* α-alumina (space group R-3c), H_i-C_O, net spin 1 μB at charge +2 and 0 μB at charge +1, in a metastable form at charge +2: HSE06 (remark: one charge is never the lowest (negative U); such values missed their lab check) Franck–Condon energy EFC in final charge state +2, from the ground-state geometry of initial charge state +1 1.68 eV, SHR in charge state +2, from the geometry of charge state +1 24, 1D effective phonon energy ħΩ, charge +2, +2/+1 CCD 62 meV, Franck–Condon energy EFC in final charge state +1, from the ground-state geometry of initial charge state +2 2.01 eV, SHR in charge state +1, from the geometry of charge state +2 28, 1D effective phonon energy ħΩ, charge +1, +2/+1 CCD 67 meV
* adsorbed WO2Cl2 on the Si-terminated tetragonal-phase WSi2(112) slab with a preadsorbed N(CH3)2 coverage of 4.0 nm⁻², 1.24 nm² cell: rev-vdW-DF2 (remark: the surface itself rearranges; the layer rearranges into a higher form than its reference, and a lower one may exist) q_Bader(ads) -2.00 e, work function change upon adsorption, ΔΦ 0.26 eV, highest adsorbate normal-mode frequency (harmonic approximation) 634 1/cm
* gas-phase ion-pair formation e⁻ + Mg(OH)(dmap) → Mg(OH)⁻ + dmap⁺ (rearranged) + e⁻, dmap: 1-dimethylamino-2-propoxo: ωB97M-V//ωB97X-D3(BJ) (remark: not checked against measurements) thermochemical threshold at 0 K 8.02 eV
* Al at the coincidence interface of Ru(0001) with TiN(001), one solute atom per 1.01 nm², matched at 16:11 surface cells, rotated by 4.3°, TiN strained by 3.1% and -0.2%: PBEsol (remark: not checked against measurements; an idealized interface, with no sites tried inside the TiN) segregation energy at the most stable site, relative to a substitutional site in bulk Ru (negative = favorable segregation) -0.65 eV